First-principles data

alpha-quartz-type CO₂, at 4 GPa by MACE-MPA-0 (machine-learned potential) → relative enthalpy ΔH vs. the P41212 polymorph 84.57 meV atom⁻¹
SiO₂ (No. 141), at 4 GPa by non-SCC DFTB (tight binding) → relative enthalpy ΔH vs. the P41212 polymorph 214.7 meV atom⁻¹